Calculated properties

brookite TiO2 with 2 Al for Ti and 2 Cl for O in 8 formula units, most stable configuration found, fully relaxed cell; PBEsol (remark: the same calculation in r2SCAN+rVV10 missed its lab check; these methods wrongly put other TiO2 phases below rutile; the brookite cell's phonons weren't tested); total energy referenced to the rutile polymorph: -51.0 meV per formula unit
an O vacancy in amorphous InGaZnO4 of low density (5.53 g/cm³), mean over O sites bonded to 2 In + 1 Zn; r²SCAN (remark: a learned potential made the glass; not checked against measurements); relative site energy versus the average O site (q = +2): -0.11 eV
[Pt(H₂O)₄]²⁺ + C₆H₅N₃ ⇌ [Pt(C₆H₅N₃)(H₂O)₃]²⁺ + H₂O in water, ligand, in any protonation state: benzotriazole; ωB97M-V/SMD//B3LYP-D4 with 12 explicit outer waters plus a DLPNO-CCSD(T) correction found without them (remark: the same calculation in ωB97M-V/SMD missed its lab check; the method's mean absolute error on like measurements is 2.3 log units); lg K for complex formation at 25 °C: 12.0
the reaction Mo(CH2CHCHCH2)* + O* → Mo(CH2CHCCH2)* + OH* on Mo(110); rev-vdW-DF2 (remark: this method puts whole depositions too far uphill; a bond is so stretched that an adsorbate may be little more than its pieces); reaction energy relative to isolated adsorbed species, without coadsorbate interactions: 0.96 eV
SiH₂F₂(ads) → SiHF₂(ads) + H(ads) on Si-terminated C54-phase TiSi₂(111); optB88-vdW//rev-vdW-DF2 (remark: the same calculation in rev-vdW-DF2 missed its lab check; the path may rise further; only an estimate, as no saddle converged); forward activation barrier from the adsorbed reactant: 0.03 eV; E_TS relative to the gas-phase reactant: -0.30 eV
gas-phase HCl activation by Pt(CH₃)₂ through oxidative addition to yield PtH(CH₃)₂Cl; ωB97M-V//ωB97X-D3(BJ) (remark: this method missed its lab check on transition metals' reaction enthalpies); H(products) − H(reactants) at 298 K: -93.9 kJ mol⁻¹; Gibbs free energy of the products relative to the reactants at 100 °C and 1 bar: -44.2 kJ mol⁻¹; Gibbs free energy of the products relative to the reactants at 200 °C and 1 bar: -30.5 kJ mol⁻¹; Gibbs free energy of the products relative to the reactants at 300 °C and 1 bar: -16.7 kJ mol⁻¹; Gibbs free energy of the products relative to the reactants at 400 °C and 1 bar: -2.9 kJ mol⁻¹
the gas-phase dissociative ionization e⁻ + SiMe3(NiPr2) → SiMe2(NiPr2) + CH3⁺ + 2 e⁻; PBE0-D3(BJ)//ωB97X-D3(BJ) (remark: not checked against measurements); thermodynamic energy threshold E_thr at 0 K: 13.68 eV
the gas-phase dissociative electron attachment e⁻ + AsHF2 → AsF2 + H⁻; ωB97M-V//ωB97X-D3(BJ) (remark: not checked against measurements); thermodynamic energy threshold E_thr at 0 K: 2.05 eV